Calculated properties

According to GW (G₀W₀@HSE06), Na2Cu2ZrS4 in No. 12 has a Z factor at the valence band edge of 0.75 and a QP renormalization factor Z_CBM of 0.78. At the GW (G₀W₀@HSE06) level, CuGePS in R3m shows a Z factor at the valence band edge of 0.75 and a QP renormalization factor Z_CBM of 0.76. At the GW (G₀W₀@r2SCAN) level, Ga7AlSb8 in No. 216 shows a Z factor at the valence band edge of 0.77, a QP renormalization factor Z_CBM of 0.78 and a calculated energy gap including spin-orbit interaction of 0.71 eV. At the GW (G₀W₀@r2SCAN) level, Cu2HgSiSe2S2 in No. 5 shows a Z factor at the valence band edge of 0.70 and a QP renormalization factor Z_CBM of 0.77.